Calculations on Ti2MnFe (space group P4/mmm) ((001) in-plane biaxial strain of +1.5%) with DFT-PBE yield a net magnetic moment μ of 0.14 μB/atom.
Calculations on LiRhPtBi (space group F-43m) with DFT-PBEsol yield a volume per atom of 16.3 Å³/atom.